Computed values

ordered AlP0.5As0.5(110) slab (Pmn21), slab thickness = 3.4 Å by PW91 => electron affinity (EA) 3.10 eV